DFT results

Au1 Ca2 Pd1 (Fm-3m) by PET-OMAD-S (machine-learned potential) → G_Hill 23.93 GPa, E_Hill 63.06 GPa, elastic tensor component C11 82.21 GPa, elastic tensor component C12 45.40 GPa, elastic tensor component C44 28.52 GPa, Voigt-Reuss-Hill Poisson ratio ν_VRH 0.318
Ta2Mo3W (Cmmm) by PET-OMat-S (machine-learned potential) → G_Hill 87.25 GPa, E_Hill 233.5 GPa, ω_max(Γ) of the simulation cell 237.5 1/cm, enthalpy of mixing ΔH_mix from the Cmmm end members Ta5W and Mo5W -136.5 meV/atom, Voigt-Reuss-Hill Poisson ratio ν_VRH 0.338, aggregate compressional wave velocity VP 5.058 km s⁻¹
Ag1 Al6 Cu1 (Cmmm) by PET-OMAD-S (machine-learned potential) → G_Hill 32.82 GPa, E_Hill 87.17 GPa, Voigt-Reuss-Hill Poisson ratio ν_VRH 0.328, aggregate compressional wave velocity VP 5.341 km s⁻¹, vt (polycrystal) 2.702 km s⁻¹, Debye characteristic temperature from elastic data 362.6 K
scheelite SrWO4 (I41/a) by PET-OMAD-S (machine-learned potential) → G_Hill 30.20 GPa, E_Hill 79.14 GPa, elastic tensor component C11 116.5 GPa, elastic tensor component C12 64.17 GPa, elastic tensor component C13 42.62 GPa, elastic tensor component C33 100.7 GPa
Hf3MoIr2 (Cmmm) by PET-MAD-S 1.6 (machine-learned potential) → G_Hill 74.29 GPa, E_Hill 196.1 GPa, Voigt-Reuss-Hill Poisson ratio ν_VRH 0.320, aggregate compressional wave velocity VP 4.179 km s⁻¹, vt (polycrystal) 2.152 km s⁻¹, Debye characteristic temperature from elastic data 276.2 K
Ba2 Cl2 Te1 (P-3m1) by PBEsol → G_Hill 14.40 GPa, E_Hill 37.69 GPa, elastic tensor component C11 49.91 GPa, elastic tensor component C12 24.83 GPa, elastic tensor component C13 25.16 GPa
Pt2CuAl (Pmmm) by PET-OMAD-S (machine-learned potential) → G_Hill 77.68 GPa, E_Hill 206.6 GPa, Voigt-Reuss-Hill Poisson ratio ν_VRH 0.330, aggregate compressional wave velocity VP 4.565 km s⁻¹, vt (polycrystal) 2.302 km s⁻¹, Debye characteristic temperature from elastic data 321.8 K
Ag1 H3 K1 (I4/mmm) by PBEsol → G_Hill 13.98 GPa, E_Hill 33.61 GPa, elastic tensor component C11 49.20 GPa, elastic tensor component C12 3.99 GPa, elastic tensor component C13 8.47 GPa, elastic tensor component C33 30.93 GPa
Ag2HgGeS4 (I-42m) by PBEsol → G_Hill 17.43 GPa, E_Hill 48.04 GPa, elastic tensor component C11 78.72 GPa, elastic tensor component C12 58.44 GPa, elastic tensor component C13 58.98 GPa, elastic tensor component C33 81.47 GPa
Sc2 Te3 (C2/c) by PET-OMAD-S (machine-learned potential) → G_Hill 29.01 GPa, E_Hill 70.19 GPa, Voigt-Reuss-Hill Poisson ratio ν_VRH 0.210, aggregate compressional wave velocity VP 3.792 km s⁻¹, vt (polycrystal) 2.298 km s⁻¹, Debye characteristic temperature from elastic data 247.3 K
B2NP (P3m1) by PET-OMAD-S (machine-learned potential) → G_Hill 161.4 GPa, E_Hill 386.8 GPa, elastic tensor component C11 378.5 GPa, elastic tensor component C12 83.32 GPa, elastic tensor component C13 108.8 GPa, elastic tensor component C33 618.4 GPa
Cl6 Cs1 Na2 Sc1 (R3) by PET-OMAD-S (machine-learned potential) → G_Hill 7.74 GPa, E_Hill 20.00 GPa, elastic tensor component C11 25.06 GPa, elastic tensor component C12 10.66 GPa, elastic tensor component C13 10.28 GPa, elastic tensor component C33 31.89 GPa
RhNi3Al4 (Im-3m) by PET-OMat-S (machine-learned potential) → G_Hill 55.44 GPa, E_Hill 149.4 GPa, elastic tensor component C11 186.6 GPa, elastic tensor component C12 152.0 GPa, elastic tensor component C44 114.4 GPa, Voigt-Reuss-Hill Poisson ratio ν_VRH 0.348
As1 In8 P7 (P3m1) by PET-OMat-S (machine-learned potential) → G_Hill 30.35 GPa, E_Hill 77.09 GPa, elastic tensor component C11 98.85 GPa, elastic tensor component C12 39.98 GPa, elastic tensor component C13 27.37 GPa, elastic tensor component C33 116.2 GPa
Cu2 Si2 Zr1 (I4/mmm) by PET-OMat-S (machine-learned potential) → G_Hill 70.42 GPa, E_Hill 181.3 GPa, elastic tensor component C11 217.2 GPa, elastic tensor component C12 102.0 GPa, elastic tensor component C13 101.6 GPa, elastic tensor component C33 233.6 GPa
As2 Ba4 Br1 Cl1 (P2/m) by PBEsol → G_Hill 15.78 GPa, E_Hill 39.87 GPa, Voigt-Reuss-Hill Poisson ratio ν_VRH 0.263, aggregate compressional wave velocity VP 3.241 km s⁻¹, vt (polycrystal) 1.837 km s⁻¹
OsInO4 (P21/c) by r2SCAN (remark: doubtful) → G_Hill 82.35 GPa, E_Hill 218.3 GPa, Voigt-Reuss-Hill Poisson ratio ν_VRH 0.325, aggregate compressional wave velocity VP 6.075 km s⁻¹, vt (polycrystal) 3.090 km s⁻¹, Debye characteristic temperature from elastic data 452.3 K
Al3 As6 B1 Ga1 In1 (Cm) by PBEsol → G_Hill 39.28 GPa, E_Hill 99.80 GPa, ω_max(Γ) of the simulation cell 572.4 1/cm, enthalpy of mixing ΔH_mix from the Cm end members GaAl4BAs6 and GaIn4BAs6 17.01 meV/atom, Voigt-Reuss-Hill Poisson ratio ν_VRH 0.271, theoretical Vickers hardness (Hv, empirical model) 5.931 GPa
Ni2 Si2 V1 (P4/mbm) by PET-OMat-S (machine-learned potential) → G_Hill 92.31 GPa, E_Hill 239.2 GPa, elastic tensor component C11 349.6 GPa, elastic tensor component C12 119.7 GPa, elastic tensor component C13 118.0 GPa, elastic tensor component C33 347.2 GPa
Nb1 Ta2 W5 (P-4m2) by SevenNet-l3i5 (machine-learned potential) → G_Hill 60.17 GPa, E_Hill 168.4 GPa, elastic tensor component C11 364.4 GPa, elastic tensor component C12 234.8 GPa, elastic tensor component C13 243.4 GPa, elastic tensor component C33 348.8 GPa
In2 S2 Te1 (I41md) by PET-OMAD-S (machine-learned potential) → G_Hill 11.03 GPa, E_Hill 27.49 GPa, elastic tensor component C11 46.64 GPa, elastic tensor component C12 2.39 GPa, elastic tensor component C13 9.71 GPa, elastic tensor component C33 27.72 GPa
Br1 K2 O6 Y1 (Fm-3m) by PBEsol → G_Hill 81.27 GPa, E_Hill 199.8 GPa, elastic tensor component C11 261.1 GPa, elastic tensor component C12 54.11 GPa, elastic tensor component C44 69.09 GPa, Voigt-Reuss-Hill Poisson ratio ν_VRH 0.230
ZrOs (R-3m) by PET-OMAD-S (machine-learned potential) → G_Hill 93.56 GPa, E_Hill 243.7 GPa, elastic tensor component C11 348.6 GPa, elastic tensor component C12 134.1 GPa, elastic tensor component C44 85.39 GPa, ω_max(Γ) of the simulation cell 220.7 1/cm
Cu2 Ta1 (P6/mmm) by EAM (force field) → G_Hill 52.61 GPa, E_Hill 140.0 GPa, elastic tensor component C11 205.2 GPa, elastic tensor component C12 91.18 GPa, elastic tensor component C13 87.53 GPa, elastic tensor component C33 315.6 GPa
C2 Hf1 N2 Nb3 (P3m1) by MACE-MPA-0 (machine-learned potential) → G_Hill 113.3 GPa, E_Hill 295.5 GPa, elastic tensor component C11 396.8 GPa, elastic tensor component C12 153.0 GPa, elastic tensor component C13 175.1 GPa, elastic tensor component C33 472.4 GPa
C2 Ga1 P1 Zr4 (P-6m2) by PET-OMAD-S (machine-learned potential) → G_Hill 92.18 GPa, E_Hill 226.8 GPa, elastic tensor component C11 252.3 GPa, elastic tensor component C12 88.64 GPa, elastic tensor component C13 83.84 GPa, elastic tensor component C33 245.4 GPa
Hf1 Mo4 Ta1 (P-3m1) by PET-OMat-S (machine-learned potential) → G_Hill 70.15 GPa, E_Hill 188.9 GPa, elastic tensor component C11 305.2 GPa, elastic tensor component C12 163.2 GPa, elastic tensor component C13 165.3 GPa, elastic tensor component C33 257.6 GPa
MgZnCdSe2Te (P1) by PBEsol → G_Hill 17.44 GPa, E_Hill 46.81 GPa, ω_max(Γ) of the simulation cell 282.1 1/cm, enthalpy of mixing ΔH_mix from the Cm end members MgZn2Se2Te and MgCd2Se2Te 1.379 meV/atom, Voigt-Reuss-Hill Poisson ratio ν_VRH 0.342, aggregate compressional wave velocity VP 3.836 km s⁻¹
Ag6 Al1 Cd1 (P-6m2) by MACE-MPA-0 (machine-learned potential) → G_Hill 24.51 GPa, E_Hill 66.60 GPa, elastic tensor component C11 109.0 GPa, elastic tensor component C12 66.79 GPa, elastic tensor component C13 55.67 GPa, elastic tensor component C33 132.4 GPa
Ti2SSeTe2 (Imm2) by PBEsol → G_Hill 22.98 GPa, E_Hill 58.24 GPa, Voigt-Reuss-Hill Poisson ratio ν_VRH 0.267, aggregate compressional wave velocity VP 3.691 km s⁻¹, vt (polycrystal) 2.080 km s⁻¹
Al3 Gd1 La2 Te6 (P1) by MACE-MPA-0 (machine-learned potential) → G_Hill 27.80 GPa, E_Hill 69.48 GPa, ω_max(Γ) of the simulation cell 246.4 1/cm, enthalpy of mixing ΔH_mix from the Pm end members LaAlTe2 and GdAlTe2 4.355 meV/atom, Voigt-Reuss-Hill Poisson ratio ν_VRH 0.250, aggregate compressional wave velocity VP 3.692 km s⁻¹
ScZrTaO6 (P42nm) by MACE-MPA-0+D3(BJ) (machine-learned potential) → G_Hill 88.54 GPa, E_Hill 231.5 GPa, elastic tensor component C11 247.6 GPa, elastic tensor component C12 182.3 GPa, elastic tensor component C13 135.6 GPa, elastic tensor component C33 419.2 GPa